DFT results

Cs2ZnCo2S4 (P4_2/nnm); a study of an altermagnet's splitting in HSE06 (with r2SCAN's k-mesh correction) (remark: from a coarse k-mesh); mean altermagnetic splitting in HSE06: 0.101 eV
Cs2Cr2Cl5F (C2); a study of an altermagnet's splitting in HSE06 (with r2SCAN+U+rVV10's k-mesh correction); mean altermagnetic splitting in HSE06: 0.062 eV
MoBr2Cl (C2/c); a test of r2SCAN+U+rVV10's magnetic order (no splitting calculated); mean altermagnetic splitting in HSE06: 0.000 eV
Cs2ReCl4F2 (C2/m); a test of r2SCAN+rVV10's magnetic order (no splitting calculated); mean altermagnetic splitting in HSE06: 0.000 eV